Task: estimate the r2SCAN meta-GGA result for Y2AgZn16 (R3m).
Answer: Re εr at 633 nm wavelength 1.4 and imaginary permittivity ε″ at 633 nm 23

Q: What does r2SCAN meta-GGA give for Zr2Cu4As5 (I4/mmm)?
A: The Re εr at 633 nm wavelength is -2.1 and the imaginary permittivity ε″ at 633 nm is 21.

Task: estimate the r2SCAN meta-GGA result for SrMgGe3 (Cmcm).
Answer: Re εr at 633 nm wavelength 5.7 and imaginary permittivity ε″ at 633 nm 12

Task: estimate the r2SCAN meta-GGA result for Ti2MoZn (Fm-3m).
Answer: Re εr at 633 nm wavelength -7.7 and imaginary permittivity ε″ at 633 nm 22

Task: estimate the r²SCAN+rVV10 result for Y4PtTeSe2 (P2/m).
Answer: Re εr at 633 nm wavelength 3.3 and imaginary permittivity ε″ at 633 nm 5.3

Q: What does r2SCAN meta-GGA give for CuAg9 (Pmmm)?
A: The Re εr at 633 nm wavelength is -16 and the imaginary permittivity ε″ at 633 nm is 1.4.

Q: What does r2SCAN meta-GGA give for MgHg (Pm-3m)?
A: The Re εr at 633 nm wavelength is -27 and the imaginary permittivity ε″ at 633 nm is 6.3.

Q: What does r2SCAN meta-GGA give for Er2Ni12P7 (P-6)?
A: The Re εr at 633 nm wavelength is -0.10 and the imaginary permittivity ε″ at 633 nm is 14.